{"formula": "theta-Al2O3", "case": "oxygen vacancy (V_O), in its lowest form at each charge", "xc": "DFT-r2SCAN", "remark": "the supercell may bias an open shell's anisotropy; not checked against measurements", "lowest eigenvalue of the elastic dipole tensor in charge state -1, with the Fermi level at the VBM (positive for lattice expansion) [eV]": -2.9, "P_2 (principal elastic dipole components ordered P_1 ≤ P_2 ≤ P_3, positive = expansive), q = -1, E_F = E_VBM [eV]": 1.8, "maximum eigenvalue of the elastic dipole tensor P_ij for q = -1 and E_F = E_VBM (positive = expansive) [eV]": 5.5}
{"formula": "a-GaZnO (Ga:Zn = 1:1)", "case": "Ga atom (bonded to 5 O; 2.39 Å from the defect) at interstitial H (charge -1; as a hydroxyl; nearest metals Ga at 2.4 Å, Zn at 2.4 Å, Ga at 2.7 Å, Ga at 2.8 Å and Ga at 2.8 Å)", "xc": "DFT-r2SCAN", "remark": "such values missed their lab check; a learned potential made the glass; metals trap two of the electrons, and in HSE06 such forms are almost never as stable as charge +1; includes a lasting rearrangement of the glass", "nuclear quadrupole coupling constant C_Q of ⁷¹Ga [MHz]": 20.8, "quadrupole asymmetry parameter η": 0.16}
{"formula": "bare monoclinic HfO2(-111)", "case": "one impact of a neutral 35 eV Ar atom, incident along the normal, aimed at a point 0.1 Å from the highest atom, which is O, on a line that passes 0.10 Å from O at the top and 1.82 Å from Hf 0.9 Å below the top, slab at 0 K, depths below the host's highest atom, negative above it", "xc": "r2SCAN molecular dynamics", "remark": "one trajectory, not a mean", "E_kin,slab(t = 57.4 fs) [eV]": 20.95, "E_kin,slab(t = 98 fs) [eV]": 11.61, "E_kin,slab(t = 137.3 fs) [eV]": 13.15, "E_kin,slab(t = 171 fs) [eV]": 12.93, "E_kin,slab(t = 205.6 fs) [eV]": 13.84, "E_kin,slab(t = 247.2 fs) [eV]": 15.36}
{"formula": "Si DB with three O nearest neighbours near the Si(110)/SiO2 interface (model #2)", "case": "3.5 Å into the amorphous SiO2 from interface 1, total charge 0, reaction: Si• + H2 → Si-H + H", "xc": "HSE06 + transition-state theory with a kT/h prefactor", "remark": "one path at one site in one model; this method missed its lab check", "common logarithm of the forward rate coefficient in s⁻¹, with zero-point correction, at 125 °C": 6.3, "common logarithm of the forward rate coefficient in s⁻¹, with zero-point correction, at 400 °C": 9.2, "log10 of the ZPE-corrected reverse rate constant in s⁻¹ at 125 °C": 10.2, "log10 of the ZPE-corrected reverse rate constant in s⁻¹ at 400 °C": 11.6}
{"formula": "P21/c Hf0.5Zr0.5O2 with 3.12% of the cations replaced by In and 3.12% by Ta", "case": "stress-free, one quasi-random Hf15Zr15InTaO64 cell", "xc": "DFT-HSE06", "remark": "not checked against measurements", "calculated band gap (counting any defect levels) [eV]": 5.22}
{"formula": "the aqueous cleavage of the Si-N bond of Si(NH2)2(OH)-NHSiH3 (a cluster model of silicon nitride) by F⁻ with NH4⁺", "case": "3 further explicit waters, etchant at 1 mol/L, its parts already together, associative path", "xc": "PBE0-D3(BJ)/SMD//B3LYP-D4", "remark": "this method missed its lab check; probably overstates the barrier, as another protonated group would leave first; ωB97M-V's Si-N barriers are far below those from measured etch rates", "ΔG‡(25 °C, largest rise from reactants or any earlier minimum) [kJ mol⁻¹]": 47.4, "log₁₀(k_TST/s⁻¹) per bond (25 °C, [preassociated etchant] = 1 M)": 4.5}
{"formula": "W in place of one Al atom in the top plane of the Al/Rh-terminated RhAl(110) surface", "xc": "rev-vdW-DF2", "z(W) − z(top atoms of clean surface) [Å]": -0.10, "shift of W from its lattice site [Å]": 0.10, "shortest d(W–Rh) [Å]": 2.58, "shortest d(W–Al) [Å]": 3.00, "Bader charge of the tungsten atom [e]": 0.73, "Δr_max (host atoms) [Å]": 0.11}
{"formula": "aluminum- and tantalum-doped TiO2 anatase (2 Al and 2 Ta in place of titanium in 8 formula units)", "case": "lowest arrangement found, stress-free, space group C222", "xc": "r2SCAN+rVV10", "remark": "not checked against measurements", "O contribution to the valence band maximum": 0.96, "normalized projection of the CBM onto Ti atoms": 0.96}